Calculated properties

Formula & Functional & Remark & Minimum buckling height of the nitride planes [Å] \\
\hline
TiN/7 ML AlN/GaN at −1% strain with In in channel plane 4 & PBE & planes in order from the GaN & 0.59 \\